## ordered Ta₀.₇₅Nb₀.₂₅Ni₃ (#71)
MACE-MPA-0 (machine-learned potential) results
heat of formation: -0.3 eV atom⁻¹

## AcCl₄K (#123)
HSE06 results
heat of formation: -2.5 eV atom⁻¹